When the Cr_{i} defect in InAl3As4 (space group P-43m) (chemically ordered alloy) is calculated with hybrid DFT (HSE06), the d_NN(Cr–As) at q = +2 is 2.53 angstrom and the d_NN(Cr–As) at q = +1 is 2.60 angstrom.